## BaPb2S3 (P-3m1, #164)
DD-r2SCANH with spin-orbit coupling results
DD-r2SCANH minimum direct gap minus fundamental gap: 0.00 eV

## Al2BaZn2 (I4/mmm, #139)
r²SCAN results
hyperbolic window width ΔE: 0.00 eV
chroma C*: 4
CIELAB lightness: 80
red–green coordinate a*: -3
b*: 3
minimum plasma energy over polarizations: 4.47 eV

## PaC (Fm-3m)
r²SCAN results
mean atomic volume: 16 Å3/atom

## GaSSi (P-3m1, #164)
r2SCAN+rVV10 results
calculated minimum direct band gap: 1.29 eV

## Na2S4SnSr (Fmm2, #42)
a learned potential, harmonic, on a structure that the potential relaxed and DFT didn't results
lowest Γ-point optical phonon frequency from a machine-learned potential (negative if imaginary): 54 cm-1
highest Γ-point phonon frequency without LO-TO splitting (machine-learning potential): 366 cm-1
lowest phonon frequency at cell-doubling wavevectors from a machine-learning potential (negative if imaginary): 22 cm-1
frequency of the most unstable phonon mode with a machine-learned interatomic potential (negative, or 0 if all modes are stable): 0 cm-1
MLIP maximum phonon frequency: 397 cm-1
first moment of the normalised phonon DOS from a machine-learned potential: 179 cm-1

## Ba2TiSi2O8 (P4bm)
r2SCAN, for one domain at 0 K results
magnitude of the longitudinal piezoelectric coefficient d_33 along c: 7.5 pC/N

## CuLiSb (F-43m, #216)
r²SCAN results
minimum plasma energy over polarizations: 6.67 eV
solar absorptance of a flat surface: 27 %
localized surface plasmon resonance quality factor −ε_1/ε_2 at 555 nm: 2.74
R(555 nm): 74 %
luminous transmittance in daylight (10 nm film): 83 %
reflectance difference between polarizations at 555 nm: 0 points

## Na5SnTe (P63/mmc, #194)
r²SCAN results
plasma frequency anisotropy ω_p,mid/ω_p,min: 9.8